Simulation summary

Calculations on the (10$\bar{1}$0) facet of LiYCu$_{2}$P$_{2}$ (P$\bar{3}$m1, #164) (3.4 Å thick layer) with r2SCAN+rVV10 yield a specific surface energy of 1.78 J/m². Calculations on the (010) facet of RaAg$_{2}$SnS$_{4}$ (I222, #23) (3.6 Å thick layer) with HSE12s yield an electron affinity (EA) of 3.51 eV. Calculations on the (001) facet of FrCdI$_{3}$ (C2/m, #12) (12.2 Å thick layer) with HISS+SOC yield a theoretical direct gap E$_{g}$,dir of 4.149 eV. With MACE-MPA-0 (machine-learned potential), we obtain for Pd substituting for Nb in Nb3S4 (P63/m) (1 in 12) a ΔE$_{sub}$ of 2.33 eV.